With DFT (LDA), we obtain for trigonal AlKTe₂ (space group P3m1) (remark: doubtful: it includes the strain energy of another functional's geometry) a formation energy of -0.5 eV per atom.

Calculations on monoclinic Ge₄NiPd₂Ru (space group Pm) with DFT-PBE yield a formation energy of -0.3 eV per atom.

With DFT-r2SCAN, we obtain for rhombohedral C₂CrTa (space group R3̄m) (spins ferromagnetic) (remark: doubtful) a formation energy of -0.4 eV per atom.

When LiNbO3 (hexagonal, R3c) is measured, the formation enthalpy is -2.8299 eV/atom (298 K). Calculations on LiNbO3 (space group C2/m) with DFT-PBEsol yield a formation energy of -2.6 eV per atom.

With SCAN, we obtain for orthorhombic Ge₃Ni₂Pt₄ (space group Amm2) (remark: doubtful: it includes the strain energy of another functional's geometry) a formation energy of -0.4 eV per atom.

In the lab, Ge3N4 (phase not stated) shows a formation enthalpy of -0.0935 eV/atom (298 K). With MS2, we obtain for cubic germanium nitride (space group I4̄3d) (remark: doubtful: it includes the strain energy of another functional's geometry) a formation energy of -0.1 eV per atom.

In experiments on SiC (phase not stated), the formation enthalpy is -65.3 kJ/mol (298 K). Calculations on 2H-silicon carbide (started as wurtzite) with DFT-PBE yield a formation energy of -0.3 eV per atom.

Calculations on cubic NiSbTb (space group F4̄3m) with PET-OMat-S (machine-learned potential) yield a formation energy of -0.9 eV per atom.

With PW91, we obtain for monoclinic AlIn₂N₆Sc₃ (space group C2/m) (remark: doubtful: it includes the strain energy of another functional's geometry) a formation energy of -1.0 eV per atom.

Calculations on rhombohedral B₂NSb (space group R3m) with PET-OMat-S (machine-learned potential) yield a formation energy of 0.7 eV per atom.

Calculations on monoclinic ordered GaP₀.₆₂₅As₀.₃₇₅ (space group Pm) with SevenNet-0+D3(BJ) (machine-learned potential) yield a formation energy of -0.4 eV per atom.

With MACE-MPA-0 (machine-learned potential), we obtain for trigonal ordered W₀.₅Mo₀.₅N (space group P3m1) a formation energy of -0.2 eV per atom.